Relaxed structures from a DFT study of Pt on Al's site in AlN (P63mc)

They can include metastable forms, forms that only their symmetry keeps from distorting, and reference structures, such as a clean host or a free molecule. Many lattices were held, and may come from another functional. Learned potentials proposed many of the starting structures, and made any amorphous part.

A supercell with the defect (79 Al, 80 N and 1 Pt atoms, charge +1), relaxed in HSE06:
160
Lattice="-12.4285 0 0 6.2142 -5.3817 9.9579 -1.5536 13.4542 0" pbc="T T T"
Al -12.5 1.848 0.017
Al -9.296 1.828 0.011
Al -6.216 1.801 0
Al -3.134 1.813 0
Al -7.761 4.488 0.008
Al -4.67 4.492 0.009
Al -1.573 4.505 0.001
Al -9.303 7.143 0.008
Al -6.209 7.173 0.009
Al -3.116 7.172 0.007
Al -10.834 9.776 0.025
Al -1.561 9.824 0.011
Al -7.748 9.853 0.006
Al -4.659 9.868 0.004
Al -9.233 12.57 0.025
Al -6.204 12.565 0.005
Al -3.171 12.598 0.021
N -10.846 -0.913 1.825
N -7.744 -0.898 1.905
N -4.654 -0.893 1.904
N -1.559 -0.886 1.904
N -9.316 1.795 1.896
N -6.218 1.793 1.899
N -3.117 1.798 1.9
N -0.017 1.799 1.901
N -10.88 4.478 1.898
N -7.767 4.483 1.912
N -4.665 4.489 1.913
N -1.56 4.487 1.9
N -9.31 7.158 1.912
N -6.211 7.172 1.917
N -3.11 7.174 1.911
N 0.001 7.172 1.896
N -10.861 9.843 1.905
N -7.756 9.86 1.912
N -4.659 9.868 1.91
N -1.549 9.859 1.896
Al -10.878 0.923 2.454
Al -7.764 0.899 2.496
Al -4.665 0.9 2.496
Al -1.568 0.906 2.501
Al -9.324 3.592 2.492
Al -6.215 3.584 2.494
Al -3.109 3.59 2.492
Al -0.007 3.596 2.495
Al -10.875 6.272 2.487
Al -7.757 6.272 2.51
Al -4.66 6.279 2.506
Al -1.552 6.278 2.489
Al -9.304 8.952 2.496
Al -6.206 8.962 2.506
Al -3.108 8.968 2.492
Al 0.004 8.96 2.493
Al -10.831 11.634 2.47
Al -1.571 11.649 2.457
Al -7.748 11.655 2.499
Al -4.662 11.662 2.498
N -9.326 -1.789 4.363
N -6.211 -1.793 4.393
N -3.105 -1.793 4.393
N 0.013 -1.786 4.354
N -7.769 0.899 4.389
N -4.662 0.897 4.395
N -1.555 0.898 4.392
N 1.552 0.885 4.353
N -9.323 3.586 4.389
N -6.213 3.583 4.394
N -3.1 3.583 4.39
N 0.003 3.586 4.391
N -7.753 6.282 4.43
N -4.658 6.28 4.427
N -1.545 6.275 4.387
N 1.556 6.277 4.386
N -9.322 8.971 4.39
N -6.211 8.958 4.427
N -3.101 8.975 4.389
N 0 8.97 4.386
Al -7.769 -0.894 4.972
Al -4.659 -0.895 4.985
Al -1.547 -0.895 4.971
Al 1.556 -0.896 4.975
Al -9.326 1.789 4.969
Al -6.215 1.789 4.984
Al -3.107 1.789 4.983
Al 0.001 1.79 4.971
Al -7.767 4.47 4.98
Al -4.653 4.465 4.973
Al -1.549 4.481 4.981
Al 1.554 4.484 4.98
Al -9.329 7.18 4.974
Al -6.203 7.171 5.008
Al -3.085 7.181 4.971
Al 0.005 7.175 4.975
Al -7.776 9.871 4.977
Al -4.65 9.872 4.98
Al -1.547 9.873 4.969
Al 1.55 9.869 4.97
N -6.235 -3.578 6.869
N -3.101 -3.584 6.877
N -0.003 -3.582 6.87
N 3.096 -3.576 6.87
N -7.781 -0.893 6.871
N -4.664 -0.902 6.884
N -1.548 -0.903 6.87
N 1.548 -0.894 6.87
N -6.215 1.788 6.884
N -3.102 1.777 6.88
N 0.005 1.79 6.872
N 3.099 1.791 6.869
N -7.766 4.472 6.879
N -4.646 4.453 6.871
N -1.547 4.479 6.883
N 1.557 4.488 6.881
N -9.333 7.189 6.868
N -3.077 7.179 6.868
N 0.007 7.181 6.872
N -6.195 7.165 7.041
Al -4.578 6.229 7.428
Al -7.822 6.256 7.439
Al -6.226 9.033 7.444
Al -6.229 -1.781 7.465
Al -3.103 -1.785 7.466
Al 0 -1.792 7.47
Al 3.098 -1.786 7.467
Al -7.776 0.9 7.464
Al -4.66 0.893 7.472
Al -1.544 0.888 7.465
Al 1.551 0.896 7.471
Al -6.209 3.579 7.466
Al -3.087 3.561 7.472
Al 0.008 3.581 7.47
Al 3.101 3.579 7.467
Al -1.528 6.273 7.466
Al 1.549 6.281 7.467
Al -3.102 8.971 7.462
Al -0.006 8.975 7.46
Al 3.088 8.982 7.461
N -4.704 -4.293 9.338
N -4.436 6.145 9.338
N 4.491 6.225 9.338
N -1.558 -4.49 9.366
N 1.542 -4.481 9.364
N 4.632 -4.465 9.364
N -6.239 -1.762 9.364
N -3.102 -1.777 9.368
N -0.002 -1.793 9.372
N 3.094 -1.78 9.368
N -4.658 0.897 9.373
N -1.538 0.886 9.369
N 1.552 0.897 9.372
N 4.652 0.911 9.366
N -3.071 3.545 9.374
N -6.205 3.591 9.368
N 0.014 3.58 9.372
N 3.101 3.579 9.369
N -1.513 6.267 9.367
N 1.542 6.28 9.368
Pt -6.133 7.131 9.739
Al -4.669 -0.897 9.956
Al -6.215 1.785 9.955
